Nd2Si2O7 (P21/c): theory against experiment

Density
- calculated, r²SCAN: 5.55 g/cm³
- experiment: 5.01 g/cm³ (type G (pseudo-orthorhombic, P21/n), powder, 293 K, pycnometer)